Computed values

SiGe (R3), antimony substitutional on germanium (SbGe) (next to 2 Ge and 2 Si), substitution level 1/16
functional: TM
calculated highest occupied to lowest unoccupied eigenvalue gap: 0.000 eV

Fr2Ga3 (Fmmm)
functional: HSE06 hybrid DFT
calculated highest occupied to lowest unoccupied eigenvalue gap: 0.173 eV

stannite Cu2HgSnSe4, lead substitutional on copper (PbCu), substitution level 1/8
functional: DFT (PBEsol)
calculated highest occupied to lowest unoccupied eigenvalue gap: 0.000 eV

Cu2InGaO4 (Imm2), Ge substituting for In, 1 in 4
functional: HSE06 hybrid DFT
calculated highest occupied to lowest unoccupied eigenvalue gap: 0.000 eV

Hg2SeTe (R3m), neutral tellurium on the selenium site (TeSe) (site 2 of 2), 32 atoms per supercell
functional: HSE06 hybrid DFT
calculated highest occupied to lowest unoccupied eigenvalue gap: 0.000 eV

InAl3PSb3 (Pmm2), neutral vacancy on the antimony sublattice (VSb) (site 2 of 3), 32 atoms per supercell
functional: DFT (PBEsol)
remark: doubtful: the cell, or its vacuum, may be too small for this result
calculated highest occupied to lowest unoccupied eigenvalue gap: 0.000 eV

TiAl2Br8 (C2/c), Si substituting for Al, 1 in 8
functional: HISS
calculated highest occupied to lowest unoccupied eigenvalue gap: 2.347 eV
total spin magnetic moment of the cell: 7 μ_B
largest local spin magnetic moment μ_spin: 1.735 μ_B

InAl2BAs4 (R3m), neutral arsenic on the aluminum site (AsAl) (site 2 of 2), 32 atoms per supercell
functional: r²SCAN+rVV10
calculated highest occupied to lowest unoccupied eigenvalue gap: 0.000 eV

chalcopyrite-type zinc tin antimonide, manganese substitutional on tin (MnSn), 25% Mn substitution
functional: DFT-LDA
remark: doubtful: the moment doesn't fit the electron count, so bands are partly filled on this k-mesh
calculated highest occupied to lowest unoccupied eigenvalue gap: 0.000 eV

TiSe5 (Cmcm), tellurium substitutional on selenium (TeSe) (3-fold site), 10% Te substitution
functional: HSE12s
remark: doubtful: the k-points may have missed a band edge, or a crossing of bands
calculated highest occupied to lowest unoccupied eigenvalue gap: 0.097 eV

TaAs (I41md), Sb substituting for Ta, 1 in 18
functional: HSE06 hybrid DFT
calculated highest occupied to lowest unoccupied eigenvalue gap: 0.000 eV

molybdenum(IV) bromide (MoBr4) (C2/m), selenium substitutional on bromine (SeBr) (site 1 of 3), substitution level 1/24
functional: mBEEF
calculated highest occupied to lowest unoccupied eigenvalue gap: 0.000 eV